DFT results

compound  system  theory  remark  stable defect charge at EF = EV of 1L-WSe2 [e]  ground-state defect charge q with εF at the monolayer WSe2 conduction-band minimum [e]
Se vacancy near the interface of amorphous HfO2 on monolayer WSe2  1.6 Å into the monolayer WSe2 from interface 2, at a site bonded to 3 W  HISS  one site in one model; shallow levels aren't counted  0.00  -2